DFT results

silicon dangling bond with two Si neighbors and one O neighbor, near the interface between Si(001) and HfSiO4, 0.6 Å into the Si from interface 2, the lower (001) face of Si against HfSiO4, total charge +1, reaction: Si-H → bare Si + H in a nearby bond / hybrid DFT (HSE06) (remark: one path at one site in one model; the products have a lower arrangement; this method missed its lab check) / relative energy of the final state, referenced to the neutral passivated site and a Si VBM hole: 1.81 eV